DFT results

trigonal strontium magnesium arsenide SrMg2As2 (P-3m1, no. 164) was studied in HSE06, where its calculated least direct gap equals 2.39 eV.

Within HSE06, orthorhombic Ho2TeS2 (Immm, no. 71) (remark: 4f levels left out) is found to have a calculated least direct gap of 2.86 eV.